PBEsol ΔSCF on r2SCAN+rVV10 geometries run on clean (110) surface of NiAl, surface Ni atom (bonded to 6 Al and 3 Ni, and to O of the adsorbate; 0.2 Å below the adsorbate-free surface's top heavy atom; one of 2 alike) beside intact adsorbed O3, surface coverage 1.08 nm⁻² (remark: its lab check passed, but had no case like this; at best metastable, as a reacted form is lower) finished: BE(Ni 2p3/2) relative to the Fermi edge with single-line experimental calibration = 852.50 eV, Ni 2p3/2 CLS relative to the substrate component = -0.37 eV